Simulation summary

ωB97M-V//r2SCAN+rVV10 predicts that the reaction O-H* + CoCp(CO)2 → O-Co(CO)2* + CpH (CoCp(CO)2 = dicarbonyl(cyclopentadienyl)cobalt) on a-HfO₂ slab with 6.7 surface OH per nm² (surface cell area 1.19 nm²) (remark: r2SCAN+rVV10 missed its lab check on barriers; one patch of a glass that a learned potential made; other bonds change too; the saddle may be that of another motion) has an activation barrier (from the adsorbed state) of 2.12 eV and a transition-state energy (relative to the separated reactants) of 1.12 eV.
HSE06-D3(BJ)//r2SCAN+rVV10 predicts that the reaction Si-H* + MoCl5 → Si-Cl* + MoHCl4 on H-terminated 4H-SiC(0001) (one H per surface Si atom) (surface cell area 0.98 nm²) (remark: r2SCAN+rVV10 missed its lab check on barriers; on the hexagonally stacked one of this polytype's two terraces) has an activation barrier (from the adsorbed state) of 1.29 eV and a transition-state energy (relative to the separated reactants) of 0.72 eV.